Calculated properties

SCl<sub>3</sub> (P-1) by r2SCAN+D4 -> net magnetic moment μ 0.00 μB per atom
K2PbO3 (P63/mcm) by r2SCAN meta-GGA -> net magnetic moment μ 0.00 μB per atom
Cr<sub>2</sub>Al<sub>3</sub>Na<sub>5</sub>O<sub>10</sub> (C2/m) by r2SCAN+U -> largest atomic magnetic moment 2.45 Bohr magnetons, μ_0M_s 0.00 T, energy by which FM order is favored over the best competing order -10 meV per magnetic atom
tetragonal Tm₂CuSb₄ (#115) by r2SCAN meta-GGA -> ΔE<sub>f</sub> -0.72 eV per atom